DFT results

At the r²SCAN+rVV10//rev-vdW-DF2 level, the step in which adsorbed N₂H₄ and adsorbed Cl react to give adsorbed NH₂NH and adsorbed HCl on Ru(0001) (remark: not checked against measurements) shows a reaction energy relative to isolated adsorbed species, without coadsorbate interactions of 1.37 eV.
At the r²SCAN+rVV10 level, the reaction MoCl5 → MoCl4* + Cl* at a full inhibitor layer of 2,2,6,6-tetramethyl-3,5-heptanedione (enol) (bound by Hthd → C11H19O2* + ½ H2; 1.3 per nm²) on bare (110) face of molybdenum (simulation cell cross-section 1.54 nm²) (remark: not checked against measurements; other bonds change too) shows a final-state energy with products adsorbed, relative to reactants at infinite separation of -7.30 eV.